Calculated properties

According to r2SCAN, Fe2Pt in I41/amd, No. 141 has a formation enthalpy of -0.22 eV atom⁻¹.